[PBEsol on r2SCAN geometries] Zn interstitial in a-In2O3, q = +2 e, Fermi level in mid-gap, arithmetic mean over the global-minimum sites of the cells (remark: not checked against measurements; a learned potential made the glass): solution energy referenced to bulk Zn = -2.94 eV, solution energy relative to an isolated Zn atom = -4.52 eV
[r2SCAN on r2SCAN+rVV10 geometries] amorphous Ta2O5, one Ar atom, at one cell's lowest site, centred 2.82 Å from the nearest atom of the undisturbed glass, closest contact Ar to O 2.92 Å (remark: not checked against measurements; a learned potential made the glass): E_sol (vs. free gas, < 0 if bound) = 0.24 eV
[r2SCAN+rVV10 on rescaled r2SCAN geometries] cubic W (Im-3m, cubic), N interstitial, preferred site, N with 6 W nearest neighbors, NH3 as N source and H2 as by-product (remark: the same calculation in r2SCAN missed its lab check on heats of solution): dissolution energy neglecting zero-point vibrations = 2.39 eV, solution energy with zero-point vibrational energy (ZPVE) evaluated at the r2SCAN level = 1.97 eV
[PBEsol on r2SCAN geometries] MoC (P-6m2), interstitial Ru (remark: not checked against measurements): solution energy of Ru relative to bulk Ru = 8.96 eV
[rev-vdW-DF2 on r2SCAN+rVV10 geometries] amorphous SiBCN with 8% H (modelled as Si28B24N54C8H10), one CH4 molecule, at one cell's lowest site, centred 3.09 Å from the nearest atom of the undisturbed glass, closest contact H to H 2.58 Å (remark: not checked against measurements; the glass is a bond-switching model; for the intact gas, which may also react with the glass): E_sol (vs. free gas, < 0 if bound) = -0.47 eV
[r²SCAN] cubic ScAl3 (Pm-3m, cubic), Li atom occupying an Al lattice site (remark: not checked against measurements): E_sol(Li), μ_Li = E_bulk(Li), μ_Al = E_bulk(Al) = 0.31 eV
[DD-PBE0 on r2SCAN geometries] Mo interstitial in a-Ta2O5, q = +5 e, Fermi level in mid-gap, arithmetic mean over the global-minimum sites of the cells (remark: not checked against measurements; a learned potential made the glass): solution energy relative to an isolated Mo atom = -8.06 eV
[r²SCAN] La interstitial in a-Ga2O3, q = +1 e, Fermi level in mid-gap, arithmetic mean over the global-minimum sites of the cells (remark: not checked against measurements; a learned potential made the glass): solution energy referenced to bulk La = -5.70 eV, solution energy relative to an isolated La atom = -9.63 eV
[r2SCAN+rVV10 on rescaled r2SCAN geometries] cubic Mo3Si (Pm-3n, cubic), F bound to the Si vacancy, F coordinated by 5 Mo, vacancy formation energy included, F referenced to F2 gas and removed Si to elemental Si (remark: not checked against measurements): dissolution energy neglecting zero-point vibrations = 2.53 eV, solution energy with zero-point vibrational energy (ZPVE) evaluated at the r2SCAN level = 2.55 eV
[HSE06 on r2SCAN geometries] one Mg interstitial in porous carbon-doped oxide (SiCOH) with a methyl-to-Si ratio of 2/3, q = +2 e, Fermi level in mid-gap, arithmetic mean over the global-minimum sites of the cells (remark: not checked against measurements; the glass is a bond-switching model): solution energy relative to an isolated Mg atom = -1.29 eV
[rev-vdW-DF2 on r2SCAN+rVV10 geometries] ZrSiO4 in non-crystalline form, one He atom, most stable site in a single supercell, center 2.71 Å from the nearest unperturbed host atom, shortest guest–host distance d(He–O) = 2.72 Å (remark: not checked against measurements; a learned potential made the glass): E_sol (vs. free gas, < 0 if bound) = 0.05 eV
[optB86b-vdW on r2SCAN geometries] NbC (Fm-3m), Mo on Nb's site (remark: not checked against measurements): E_sol(Mo), μ_Mo = E_bulk(Mo), μ_Nb = E_bulk(Nb) = 1.48 eV
[r2SCAN on rescaled RPBE geometries] cubic Ni (Fm-3m, cubic), one carbon atom captured by a single vacancy, ferromagnetic, C coordinated by 6 Ni, including the vacancy formation energy, referenced to CH4 with H2 released (remark: not checked against measurements; this functional tends to overestimate metals' moments): dissolution energy neglecting zero-point vibrations = 3.78 eV, solution energy including RPBE zero-point energy = 3.23 eV
[RPBE on r2SCAN geometries] tetragonal Al3Ti (I4/mmm, tetragonal), Au atom occupying an Al lattice site, most favorable crystallographically distinct site, rich conditions limited only by the pure elements or spontaneous vacancies, no other intermetallics or compounds included (remark: not checked against measurements): solution energy of Au under Ti-rich conditions, relative to bulk Au = -0.40 eV, solution energy of Au under Al-rich conditions, relative to bulk Au = 0.11 eV
[r2SCAN+rVV10 on rescaled r2SCAN geometries] Ru2Al3 (I4/mmm), interstitial N, most stable site, N next to 2 Al and 4 Ru, N taken from N2 gas (remark: not checked against measurements): dissolution energy neglecting zero-point vibrations = 0.25 eV, solution energy with zero-point vibrational energy (ZPVE) evaluated at the r2SCAN level = 0.28 eV
[r2SCAN+rVV10] Al2SiO5 in non-crystalline form, one He atom, most stable site in a single supercell, center 2.62 Å from the nearest unperturbed host atom, shortest guest–host distance d(He–O) = 2.64 Å (remark: not checked against measurements; a learned potential made the glass): E_sol (vs. free gas, < 0 if bound) = 0.02 eV, zero-point energy correction to the solution energy = 0.03 eV
[r²SCAN] an extra Li atom in amorphous Na2Si2O5, charge +1, Fermi level at mid-gap, mean over cells' lowest sites (remark: not checked against measurements; a learned potential made the glass): solution energy referenced to bulk Li = -2.22 eV, solution energy relative to an isolated Li atom = -3.80 eV
[PBEsol on r2SCAN geometries] Ru interstitial in a-Zn2SiO4, q = +2 e, Fermi level in mid-gap, arithmetic mean over the global-minimum sites of the cells (remark: not checked against measurements; a learned potential made the glass): solution energy referenced to bulk Ru = 2.38 eV, solution energy relative to an isolated Ru atom = -5.38 eV
[PBEsol on r2SCAN geometries] Mo interstitial in a-NbN, relaxed from the largest voids, site-averaged (remark: not checked against measurements; a learned potential made the glass; the glass settled further at some sites): solution energy referenced to bulk Mo = 0.46 eV
[r2SCAN on r2SCAN+rVV10 geometries] HfO2 in non-crystalline form, one Ne atom, most stable site in a single supercell, center 2.07 Å from the nearest unperturbed host atom, shortest guest–host distance d(Ne–O) = 2.30 Å (remark: not checked against measurements; a learned potential made the glass): E_sol (vs. free gas, < 0 if bound) = 0.83 eV
[DD-PBE0 on r2SCAN geometries] Be interstitial in a-Si3N4, q = +2 e, Fermi level in mid-gap, arithmetic mean over the global-minimum sites of the cells (remark: not checked against measurements; a learned potential made the glass; the guest binds to a flaw of the glass in some cells): solution energy relative to an isolated Be atom = -4.26 eV
[optB86b-vdW on r2SCAN geometries] cubic AlNi (Pm-3m, cubic), Pd atom occupying an Al lattice site (remark: not checked against measurements): E_sol(Pd), μ_Pd = E_bulk(Pd), μ_Al = E_bulk(Al) = 0.84 eV
[r²SCAN] cubic AlRu (Pm-3m, cubic), Mo atom occupying an Al lattice site (remark: not checked against measurements): E_sol(Mo), μ_Mo = E_bulk(Mo), μ_Al = E_bulk(Al) = 0.57 eV
[r2SCAN on r2SCAN+rVV10 geometries] Ga2O3 in non-crystalline form, one He atom, most stable site in a single supercell, center 2.72 Å from the nearest unperturbed host atom, shortest guest–host distance d(He–O) = 2.76 Å (remark: not checked against measurements; a learned potential made the glass): E_sol (vs. free gas, < 0 if bound) = 0.06 eV
[PBEsol on r2SCAN geometries] interstitial Bi atom in OSG (SiCOH) with two methyl groups per three Si atoms, q = +1 e, Fermi level in mid-gap, arithmetic mean over the global-minimum sites of the cells (remark: not checked against measurements; the glass is a bond-switching model): solution energy referenced to bulk Bi = 2.79 eV, solution energy relative to an isolated Bi atom = -0.11 eV
[r²SCAN] cubic HfN (Fm-3m, cubic), Si atom occupying a Hf lattice site, rich limits from the elemental reference phases or the onset of spontaneous vacancy formation, neglecting secondary compound phases (remark: not checked against measurements): solution energy of Si under Hf-rich conditions, relative to bulk Si = 4.62 eV, solution energy of Si under N-rich conditions, relative to bulk Si = 3.73 eV
[PBEsol on r2SCAN geometries] an extra Ru atom in hydrogenated amorphous silicon carbonitride (SiCN:H) with 39% H, charge +1, Fermi level at mid-gap, mean over cells' lowest sites (remark: not checked against measurements; the glass is a bond-switching model; the glass settled further in some cells): solution energy referenced to bulk Ru = 3.13 eV, solution energy relative to an isolated Ru atom = -4.63 eV
[r2SCAN on r2SCAN+rVV10 geometries] amorphous SiOCN network in which 11% of the atoms are hydrogen (simulation cell Si40O40N18C10H14), one Kr atom, most stable site in a single supercell, center 2.99 Å from the nearest unperturbed host atom, shortest guest–host distance d(Kr–H) = 3.00 Å (remark: not checked against measurements; the glass is a bond-switching model): E_sol (vs. free gas, < 0 if bound) = -0.11 eV
[r2SCAN+rVV10] methyl-terminated OSG (SiCOH) with Me/Si = 1.0 (Si22C22O33H66 cell), one N2 molecule, most stable site in a single supercell, center 2.16 Å from the nearest unperturbed host atom, shortest guest–host distance d(N–H) = 2.58 Å (remark: not checked against measurements; the glass is a bond-switching model): E_sol (vs. free gas, < 0 if bound) = -0.17 eV, zero-point energy correction to the solution energy = 0.03 eV
[rev-vdW-DF2 on r2SCAN+rVV10 geometries] SiO2 in non-crystalline form, one CO molecule, most stable site in a single supercell, center 3.26 Å from the nearest unperturbed host atom, shortest guest–host distance d(C–O) = 3.16 Å (remark: not checked against measurements; a learned potential made the glass): E_sol (vs. free gas, < 0 if bound) = -0.28 eV
[RPBE on r2SCAN geometries] cubic WN (Pm-3m, cubic), Mo atom occupying a W lattice site (remark: not checked against measurements): E_sol(Mo), μ_Mo = E_bulk(Mo), μ_W = E_bulk(W) = -0.02 eV
[HSE06 on r2SCAN geometries] one Ru interstitial in porous carbon-doped oxide (SiCOH) with a methyl-to-Si ratio of 2/3, defect charge 0, energetically preferred site of each cell, arithmetic mean over cells (remark: not checked against measurements; the glass is a bond-switching model): solution energy relative to an isolated Ru atom = -1.29 eV